DFT results

We ran PBE on RuCo2Ni in No. 25 and found that its E_form is 0.11 eV/atom.
We ran PBEsol on Ni3Sn2Sb2 in No. 12 (ε_biax = +2% in the (001) plane, all other strains zero) and found that its average DOS within approximately ±0.2 eV of the Fermi level is 0.478 states/eV per atom.
When Ruddlesden–Popper Na2La2Ti3O10 (+3% (001) biaxial strain) is calculated with PET-OMAD-S (machine-learned potential), the strain energy per atom is 15.98 meV/atom and the direction-averaged in-plane stress σ_ip (positive for tension) is 6.610 GPa.
We ran PBEsol on YFe3 in No. 166 (-2% (0001) biaxial strain) and found that its net magnetic moment μ is 1.12 μ_B/atom. Measurements on unstrained YFe3 (R-3m) find a saturation moment per atom of 1.25 μB.
We ran r2SCAN on C54 titanium disilicide (+2.4% uniaxial strain parallel to [100]) and found that its average DOS within approximately ±0.2 eV of the Fermi level is 0.321 states/eV per atom.
When CrMo3O12 in No. 6 is calculated with rev-vdW-DF2, the mean distance between the chromium site and the 5 closest atoms is 1.836 Å.
When boron nitride (BN) in No. 216 (at 3 gigapascals) is calculated with PBEsol, the hole conductivity effective mass (directional harmonic mean) is 0.514 mₑ.
We ran GLLB-SC on nitratine (sodium nitrate) (+1.5% (0001) biaxial strain) and found that its calculated band gap is 5.67 eV.
We ran r²SCAN+rVV10 on ordered ZnSn0.5Si0.25Ge0.25O3 in No. 146 and found that its E_form is -1.92 eV/atom.
When Hf2Ti2TaN5 in No. 44 is calculated with vdW-DF (remark: doubtful: it includes the strain energy of another functional's geometry), the E_form is -1.72 eV/atom.
We ran rev-vdW-DF2 on ordered Hf0.8Zr0.2N in No. 166 and found that its mean atomic volume is 11.5 A^3/atom.
We ran rVV10 on PtGeSe2 in P4mm and found that its density ρ is 7.651 g/cm³, its average nearest-neighbor distance is 2.575 Å, its cell length a is 4.810 Å, its unit-cell parameter c is 3.992 Å and its mean distance between the platinum site and the 4 closest atoms is 2.508 Å.